First-principles data

With DFT-r2SCAN, we obtain for the (01-18) surface of Pb2SnGeTe4 (R3m) an E_surf of 0.2 J/m2.
With r2SCAN+rVV10, we obtain for the (331) surface of VRhGe (F-43m) (remark: may be polar) an E_surf of 2.2 J/m2.